{"formula": "Al3InAsSb3", "sg": "Amm2", "xc": "rev-vdW-DF2", "K_0 [GPa]": 50}
{"formula": "Sc3YS8", "sg": "P1", "xc": "GGA-PBEsol", "K_0 [GPa]": 83}
{"formula": "LiY2Sb4", "sg": "P-4m2", "xc": "PET-OMAD-S (machine-learned potential)", "K_0 [GPa]": 57}
{"formula": "K3Ag3Sb2", "sg": "R-3m", "xc": "PET-OMat-S+D3(BJ) (machine-learned potential)", "K_0 [GPa]": 23}